Simulation summary

With HSE06, we obtain for Cs2NaLiSe2 (Ibam) a calculated VBM–CBM gap of 3.3 eV.
With HSE06, we obtain for monoclinic ZnNbO3F (#12) a calculated VBM–CBM gap of 5.4 eV.
Calculations on trigonal Hf2CoCuSn2 (#156) with HSE06 yield a calculated VBM–CBM gap of 0.0 eV.
Calculations on trigonal Cs3Ca2InCl9 (#164) with HSE06 yield a calculated VBM–CBM gap of 1.1 eV.
Calculations on Cr2Ti5O13 (P-1) with r2SCAN+U yield a calculated VBM–CBM gap of 1.7 eV.
With HSE06, we obtain for monoclinic GaSnO2Cl (#11) a calculated VBM–CBM gap of 4.0 eV.
Calculations on MnRh3S4 (P-43m) with HSE06 yield a calculated VBM–CBM gap of 0.0 eV.
With HSE06, we obtain for hexagonal TiNb3S6 (#182) a calculated VBM–CBM gap of 0.2 eV.